{"compound": "ferroelectric orthorhombic zirconium dioxide(100) surface", "system": "7.9 Å thick layer", "method": "HSE06@PBE", "remark": "doubtful: the cells may differ in a second way, such as a distortion that only some of them made, so their differences needn't come from the stated change", "electron affinity [eV]": 3.04, "experiment": "ZrO2 (phase not stated): electron affinity = 2.5 eV"}
{"compound": "brizziite (sodium antimonate)", "system": "(11-20) facet, 5.3 Å thick layer", "method": "PBEsol", "electron affinity [eV]": 4.48}